1. La$_5$YAu$_4$Ga$_2$ (space group I4mm): PET-OMat-S (machine-learned potential) min. optical phonon freq. at Γ (imag. as negative) 30.28 cm^-1
2. Y$_3$AlN (space group Pm$\bar{3}$m): PBEsol V/N 21.1 A^3/atom
3. BTe (space group P$\bar{3}$m1): SevenNet-0+D3(BJ) (machine-learned potential) (remark: doubtful: it relaxed to a cell whose proportions differ from the given one's by over 8%; without LO-TO splitting) highest Γ-point phonon frequency 933 cm^-1
4. ZrPd5 (space group Cmmm): EAM (force field) (remark: without LO-TO splitting) highest Γ-point phonon frequency 215 cm^-1
5. Be$_6$S$_5$O (space group P31m), biaxially strained by -0.8% in the (0001) plane: r2SCAN cell parameter a 5.697 Å, c-axis lattice parameter 5.452 Å, volumetric mass density 2.496 g/cm^3, average nearest-neighbor distance 1.912 Å, shortest Be–neighbor distance in the first coordination shell 1.708 Å, distance from beryllium to the furthest atom in its first coordination sphere 2.077 Å
6. ordered K$_{0.5}$Na$_{0.5}$NbO$_3$ (space group Pm): TPSSh computed bandgap energy 2.90 eV
7. ordered PbHf$_{0.5}$Ti$_{0.5}$O$_3$ (space group R3): MACE-MPA-0 (machine-learned potential) (remark: doubtful: it relaxed to a cell whose proportions differ from the given one's by over 8%) V/N 18.4 A^3/atom
8. Hf2IrSi2 (space group Immm): PBEsol min. optical phonon freq. at Γ (imag. as negative) 116.8 cm^-1
9. RbAgSb$_2$S$_4$ (space group C2): PBEsol average electron effective mass 0.39 mₑ
10. Na$_3$TeF (space group Pm$\bar{3}$m): MACE-MPA-0 (machine-learned potential) (remark: without LO-TO splitting) highest Γ-point phonon frequency 222 cm^-1
11. ordered Cs$_{0.25}$Rb$_{0.5}$K$_{0.25}$H (space group Cmmm): LDA heat of formation -0.14 eV/atom
12. SrLaAu$_2$Ga$_2$ (space group P$\bar{3}$m1): PBEsol min. optical phonon freq. at Γ (imag. as negative) 59.72 cm^-1
13. LaY2Cd (space group Pmm2): r2SCAN V/N 30.7 A^3/atom
14. Ca$_3$FeCu$_2$O$_6$ (space group C2/m): r2SCAN density of states N(E) averaged over approximately E$_F$ ± 0.4 eV 0.138 states/eV per atom, spin polarization near E$_F$ -13.78 %, largest on-site spin moment 2.797 μB
15. ordered CdSe$_{0.625}$Te$_{0.375}$ (space group P3m1): PET-OMAD-S (machine-learned potential) average lattice thermal conductivity at room temperature 2.926 W m-1 K-1, lattice thermal conductivity perpendicular to the c axis at room temperature 3.088 W m-1 K-1, lattice thermal conductivity κ$_L$ along c at room temperature 2.603 W m-1 K-1, isotropic average of the lattice thermal conductivity tensor at room temperature in the absence of isotopic disorder 2.960 W m-1 K-1
16. ordered In$_{0.6}$Al$_{0.4}$P$_{0.4}$As$_{0.6}$ (space group R3m): HSE06 computed bandgap energy 1.37 eV